1. Al₃O₃N with an amorphous structure, reaction Al-N + NH3 → Al-NH2 + H-N of one molecule with one Al-N bond, at one 1.92 Å bond picked as typical, with the attacked Al bonded to 2 O and 2 N, and the leaving N to 4 Al at angles of 100°, 101° and 113° to the bond: transition-state theory on r2SCAN+rVV10 (remark: not checked against measurements; a learned potential made the glass; other bonds change too; includes the molecule's move from another atom, where it may react more easily; rough, as the saddle's unstable mode wasn't resolved; no tunnelling or back reaction) log10 of the frequency factor in s⁻¹ at 25 °C, zero-point term included 15.5, log10 of the frequency factor in s⁻¹ at 400 °C, zero-point term included 14.3, log10 of the frequency factor in s⁻¹ at 900 °C, zero-point term included 14.0
2. 2H-WSe₂ (space group P63/mmc) with O replacing 1% of the Se atoms (3.2×10²⁰ cm⁻³), bulk layered crystal, periodic array of neutral dopants, at the undoped r2SCAN+rVV10 lattice, no spin-orbit coupling: TASK on r2SCAN+rVV10 geometries (remark: not checked against measurements) number of free carriers each dopant contributes to the host bands 0.00
3. amorphous In-Zn mixed oxide with a molar In-to-Zn ratio of 1:2, O atom (bonded to 2 In and 2 Zn; 3.68 Å from the defect) at interstitial H (charge +1; as a hydroxyl; nearest metals Zn at 2.3 Å, In at 2.5 Å, In at 2.6 Å, In at 2.8 Å and In at 2.9 Å): LAK on r2SCAN geometries (remark: such values missed their lab check; a learned potential made the glass) electric quadrupole coupling constant C_Q of the O-17 nucleus 2.70 MHz
4. a free-standing (111) film of 6 cation layers cut from monoclinic (P21/c) HfO2, bare, doped with 1 La for Hf and 1 interstitial H per 49 Å² cell, dopants in the second cation layer: r2SCAN+rVV10 (remark: not checked against measurements) average bond-vector distortion on doping, cation layer 1 counted from the dopant side 1.00 Å, average bond-vector distortion on doping, cation layer 2 counted from the dopant side 0.40 Å, average bond-vector distortion on doping, cation layer 3 counted from the dopant side 0.08 Å, average bond-vector distortion on doping, cation layer 4 counted from the dopant side 0.02 Å, average bond-vector distortion on doping, cation layer 5 counted from the dopant side 0.00 Å, average bond-vector distortion on doping, cation layer 6 counted from the dopant side 0.00 Å
5. formation of ScCl₂(OOH)(H₂O) and Sc(OH)₃(H₂O) from H₂O₂ and Sc(OH)₂(OScCl₂(H₂O))(H₂O) in aqueous solution, undissociated molecules at 1 mol/L in pure water, no explicit solvent: ωB97M-V/SMD//B3LYP-D4 (remark: checked against only a few measurements) Gibbs free energy of reaction at 25 °C 22.7 kJ mol⁻¹, electronic reaction energy 35.8 kJ mol⁻¹
6. α-cristobalite SiO₂(101) with 4.9 NH₂ per nm², etch step (*O)2Si(OH)2 + H2O(g) + H2O(g) → (*O)Si(OH)3 + *OH + H2O(g) (H2O breaking the Si-O back bond, with a second H2O as the proton's relay; once the site has reacted with 1 H2O), 1.63 nm² cell: HSE06-D3(BJ)//r2SCAN+rVV10 with a CCSD(T) cluster correction (remark: r2SCAN+rVV10 missed its lab check on barriers; a better way to the gas may need less; a higher saddle may lie on the way; a lower path may exist; the surface is metastable, as it has a lower form) overall E_a (max. rise from any state to a later one, incl. desorption) 1.22 eV
7. monoclinic zirconium oxide in P2₁/c, Si–Nb complex (SiZr–NbZr), in its lowest form at each charge: r2SCAN (remark: its two charges lie on unlike sites or axes; not checked against measurements) (−/0) acceptor level above the valence band 3.73 eV, ∂(ε(0/-1) − E_VBM)/∂P 21 meV/GPa, linear pressure coefficient of E_CBM − ε(0/-1) -20 meV/GPa
8. (0001)-cut slab of B4 (wurtzite, P63mc) GaN with 7 cationic layers and vacuum on both sides, 2×2 cell, with 3 × (OH⁻ added on the positive face and H⁺ added on the negative face), doped with 1 Sc for Ga per 35 Å² cell, dopants in the outermost cation layer at the polarization's positive face: r2SCAN+rVV10 (remark: not checked against measurements) site-averaged scandium effective coordination number 5.4, mean scandium bond length ⟨d⟩ 2.173 Å, average q_Bader(Sc) 2.07 e, mean bond-vector change far from the dopant atoms 0.00 Å
9. amorphous In-Ga mixed oxide with a molar In-to-Ga ratio of 3:1, O atom (bonded to 2 In and 1 Ga; 2.82 Å from the defect) at an O vacancy (charge +2; the missing O was bonded to 3 In; nearest metals In at 2.2 Å, In at 2.3 Å, In at 2.4 Å, Ga at 3.6 Å and Ga at 3.8 Å): r2SCAN (remark: not checked against measurements; a learned potential made the glass; includes a lasting rearrangement of the glass; without the cell's charged background, about 0.2 eV higher per unit of positive charge; with the core hole its sign may differ) O 1s BE shift (initial state only) vs. mean O BE of the defect-free film 0.30 eV, initial-state O 1s core-level shift (CLS) from the same atom's binding energy in the pristine structure 0.43 eV
10. Ru(0001), with a quarter layer of O in hcp hollows (2×2), C atom (bonded to 3 H and C; C-C 1.51 Å) of intact adsorbed Hf(NEtMe)4, coverage 0.57 per nm²: r2SCAN ΔSCF on r2SCAN+rVV10 geometries (remark: its lab check passed, but had no case like this) C 1s binding energy (referenced to the Fermi level, calibrated to one measured line) 284.57 eV
11. near-interface Si dangling bond with three Si back-bonds at Al₂O₃/Si(001), 0.5 Å into the Si from interface 2, the lower (001) face of Si against Al2O3, total charge 0, reaction: Si-H + H2O → Si-OH + H2: HSE06 (remark: one path at one site in one model; the reactants have a lower arrangement; not checked against measurements) barrier for the forward reaction 1.86 eV, energy difference between final and initial states, E_f − E_i -0.28 eV
12. aqueous oxidation of the Si-B bond of SiH2(OH)-BH3⁻ (a cluster model of boron-doped silicon) by H2O2 with NH3, 3 further explicit waters, etchant at 1 mol/L, its parts already together, one-step oxidation: r2SCAN-D4/SMD//B3LYP-D4 (remark: this method missed its lab check) Gibbs free energy of association of the separated reactants into the reactant complex at 25 °C 14.4 kJ mol⁻¹, Gibbs energy of activation Δ‡G at 25 °C referenced to the separated reactants (Si–O and B–O bond making, Si–B and O–O bond breaking) 62.2 kJ mol⁻¹, relative Gibbs energy of the post-reaction complex (25 °C, separated reactants as zero) -460.6 kJ mol⁻¹